DFT results

Within DFT (r2SCAN), Al_i at the Si-terminated core of the 90° Shockley partial in SiC (carborundum) (space group F-43m, cubic) (Burgers vector 1/6⟨112⟩, line along ⟨110⟩, glide plane (111), core structure: glide set, with the double-period reconstruction, one defect per 12.3 Å of line) is found to have a distance between aluminum and its closest atom in the bulk, charge +3 of 1.89 Å and a Löwdin atomic charge on Al in the bulk (q = +3) of 0.89 e.
An ordered monolayer of the thiol C10H5F17S (R-SH → RS* + H*, R = 1H,1H,2H,2H-perfluorodecyl, H* on a surface anion) on bare β-Ga2O3(010) was studied in rev-vdW-DF2 (remark: not checked against measurements; the uncoated surface has a lower, rebuilt form; a small difference, which magnifies errors), where its ΔE per added molecule (1.46 → 2.91 molecules/nm², ΔE < 0 favorable) equals -2.5 eV.
a V adatom on W(110) was studied in RPBE (remark: the same calculation in r2SCAN+rVV10 missed its lab check on barriers; functionals disagree on its spin), where its activation energy for adatom hopping along the easiest direction equals 0.566 eV.
A Zn atom (with a share of the trapped electrons; neighbours O at 1.87, 2.00 and 2.49 Å; nearest metal Zn at 2.48 Å; 1.58 Å from the defect) at an O vacancy with one H 3.8 Å away (charge -1; as H on metal; the missing O was bonded to 1 In, 1 Ga and 2 Zn; the metals nearest to the vacant site are Zn at 1.6 Å, In at 1.6 Å, Zn at 2.1 Å, Zn at 2.4 Å and Ga at 2.9 Å) in amorphous In-Ga-Zn oxide (In:Ga:Zn = 1:1:4) was studied in DFT (r2SCAN) (remark: a learned potential made the glass; it may ionize in a larger cell; metals trap two of the electrons, and in HSE06 such forms are almost never as stable as charge +1), where its ns(defect) − ns(no defect) within the same atom's sphere equals 0.08.